Computed values

DFT-r2SCAN predicts that Sr6CdZr(BO3)6 [R-3] has a crystal density of 4.45 g/cm3, an E_hull (compound itself excluded from the hull) of 0 meV atom⁻¹ and a cohesive energy per atom of 6.30 eV/atom.
DFT-r2SCAN gives Y2ThNi2 intermetallic [Pnnm] an atomic volume of 23.3 Å³ per atom.
r2SCAN+rVV10 gives a (100) slab of Ba4TiBi4 intermetallic [C2/c] an ionization energy of 3.23 eV.
DFT-HSE06 predicts that LiMgInTe3 (lithium magnesium indium telluride) [Cc] has a theoretical electronic band gap of 2.49 eV.